{"formula": "[Sn(C6H4O2)(OH)3(H2O)]⁻(aq)", "case": "octahedral, singlet, ligand bound by 2 phenolic O; ligand, in any protonation state: catecholate", "xc": "B3LYP-D4/C-PCM with no outer waters", "harmonic frequency of the highest-energy normal mode [cm⁻¹]": 3818}
{"formula": "[La(C2H4NO2)(OH)(H2O)7]⁺ in aqueous solution", "case": "tricapped trigonal prismatic, singlet, ligand bound by 1 carboxyl O; ligand, in any protonation state: glycinate", "xc": "B3LYP-D4/C-PCM with no outer waters", "harmonic frequency of the highest-energy normal mode [cm⁻¹]": 3840}